{"formula": "AlCuSeTe", "sg": "I212121, orthorhombic", "xc": "r2SCAN", "VRH shear modulus G [GPa]": 28.74, "E_VRH [GPa]": 74.69, "Poisson's ratio (Voigt–Reuss–Hill average)": 0.299, "polycrystalline longitudinal sound velocity [km/s]": 4.460, "vt (polycrystal) [km/s]": 2.386, "θD from the mean sound velocity [K]": 273.4}